Computed values

[r2SCAN+rVV10] Bi2SbTe3 (space group P-3m1, No. 164): interband contribution to ε2 at 0.5 eV = 15, interband contribution to ε2 at 0.75 eV = 13, interband contribution to ε2 at 1 eV = 15, interband contribution to ε2 at 1.25 eV = 21, interband contribution to ε2 at 1.5 eV = 32, interband contribution to ε2 at 2 eV = 59
[r²SCAN] Mn2RhSi (space group F-43m, No. 216): interband contribution to ε2 at 3 eV = 14, interband contribution to ε2 at 5 eV = 9.6
[r²SCAN] Cu5In (space group P-62m, No. 189): interband contribution to ε2 at 0.5 eV = 5.4, interband contribution to ε2 at 0.75 eV = 25, interband contribution to ε2 at 1 eV = 39, interband contribution to ε2 at 1.25 eV = 36, interband contribution to ε2 at 1.5 eV = 15, interband contribution to ε2 at 2 eV = 5.0
[r²SCAN] Hf3Si (space group Pm-3n, No. 223): interband contribution to ε2 at 3 eV = 13, interband contribution to ε2 at 5 eV = 8.7
[r²SCAN] CuAgIn (space group Pnma): interband contribution to ε2 at 0.5 eV = 52, interband contribution to ε2 at 0.75 eV = 42, interband contribution to ε2 at 1 eV = 35, interband contribution to ε2 at 1.25 eV = 30, interband contribution to ε2 at 1.5 eV = 30, interband contribution to ε2 at 2 eV = 22
[r2SCAN+rVV10] Ba4IrAuBr2 (space group P2/m, No. 10): interband contribution to ε2 at 0.5 eV = 2.9, interband contribution to ε2 at 0.75 eV = 4.0, interband contribution to ε2 at 1 eV = 4.7, interband contribution to ε2 at 1.25 eV = 3.6, interband contribution to ε2 at 1.5 eV = 2.9, interband contribution to ε2 at 2 eV = 4.0
[r²SCAN] Ba3Pd7B2 (space group R-3m, No. 166): interband contribution to ε2 at 3 eV = 13, interband contribution to ε2 at 5 eV = 5.8
[r²SCAN] AcZrAsO2 (space group Cmcm, No. 63): interband contribution to ε2 at 3 eV = 3.2, interband contribution to ε2 at 5 eV = 6.6
[r²SCAN] VCr4Al (space group P4/mmm): interband contribution to ε2 at 3 eV = 25, interband contribution to ε2 at 5 eV = 11
[r²SCAN] CaPt5Sb (space group R-3, No. 148): interband contribution to ε2 at 3 eV = 14, interband contribution to ε2 at 5 eV = 6.2
[r²SCAN] LaPd2In3 (space group P6/mmm): interband contribution to ε2 at 0.5 eV = 15, interband contribution to ε2 at 0.75 eV = 12, interband contribution to ε2 at 1 eV = 14, interband contribution to ε2 at 1.25 eV = 13, interband contribution to ε2 at 1.5 eV = 21, interband contribution to ε2 at 2 eV = 11
[r²SCAN] PrPd2Ge (space group Pnma, No. 62): interband contribution to ε2 at 0.5 eV = 46, interband contribution to ε2 at 0.75 eV = 35, interband contribution to ε2 at 1 eV = 32, interband contribution to ε2 at 1.25 eV = 27, interband contribution to ε2 at 1.5 eV = 26, interband contribution to ε2 at 2 eV = 22
[r²SCAN] LaMg7Ag5 (space group Imm2, No. 44): interband contribution to ε2 at 3 eV = 7.5, interband contribution to ε2 at 5 eV = 3.4
[r²SCAN] CaLaIn (space group P6_3/mmc, No. 194): interband contribution to ε2 at 3 eV = 8.3, interband contribution to ε2 at 5 eV = 4.6
[r²SCAN] Y4Rh2Zn (space group P4/mmm): interband contribution to ε2 at 0.5 eV = 41, interband contribution to ε2 at 0.75 eV = 33, interband contribution to ε2 at 1 eV = 34, interband contribution to ε2 at 1.25 eV = 33, interband contribution to ε2 at 1.5 eV = 19, interband contribution to ε2 at 2 eV = 9.5
[r2SCAN+rVV10] TaNbCSe2 (space group P3m1, No. 156): interband contribution to ε2 at 0.5 eV = 32, interband contribution to ε2 at 0.75 eV = 35, interband contribution to ε2 at 1 eV = 29, interband contribution to ε2 at 1.25 eV = 12, interband contribution to ε2 at 1.5 eV = 9.3, interband contribution to ε2 at 2 eV = 8.9
[r²SCAN] Cu4AgBi (space group F-43m, No. 216): interband contribution to ε2 at 3 eV = 14, interband contribution to ε2 at 5 eV = 5.7
[r²SCAN] Sc2IrPd (space group P4/mmm, No. 123): interband contribution to ε2 at 0.5 eV = 65, interband contribution to ε2 at 0.75 eV = 33, interband contribution to ε2 at 1 eV = 25, interband contribution to ε2 at 1.25 eV = 22, interband contribution to ε2 at 1.5 eV = 14, interband contribution to ε2 at 2 eV = 12
[r²SCAN] LaPdPb (space group P-62m): interband contribution to ε2 at 3 eV = 15, interband contribution to ε2 at 5 eV = 9.1
[r²SCAN] ScMgRh2Ga2 (space group P-3m1): interband contribution to ε2 at 0.5 eV = 41, interband contribution to ε2 at 0.75 eV = 26, interband contribution to ε2 at 1 eV = 26, interband contribution to ε2 at 1.25 eV = 37, interband contribution to ε2 at 1.5 eV = 29, interband contribution to ε2 at 2 eV = 19
[r²SCAN] MgZr4SnC2 (space group P-6m2, No. 187): interband contribution to ε2 at 0.5 eV = 63, interband contribution to ε2 at 0.75 eV = 35, interband contribution to ε2 at 1 eV = 24, interband contribution to ε2 at 1.25 eV = 23, interband contribution to ε2 at 1.5 eV = 18, interband contribution to ε2 at 2 eV = 13
[r²SCAN] Nb2WZn (space group P4/mmm, No. 123): interband contribution to ε2 at 0.5 eV = 53, interband contribution to ε2 at 0.75 eV = 43, interband contribution to ε2 at 1 eV = 49, interband contribution to ε2 at 1.25 eV = 45, interband contribution to ε2 at 1.5 eV = 40, interband contribution to ε2 at 2 eV = 32
[r²SCAN] LaYNi2Ga2 (space group P-3m1, No. 164): interband contribution to ε2 at 3 eV = 9.6, interband contribution to ε2 at 5 eV = 5.9
[r²SCAN] ScTi2Co2 (space group I4/mmm, No. 139): interband contribution to ε2 at 3 eV = 18, interband contribution to ε2 at 5 eV = 8.7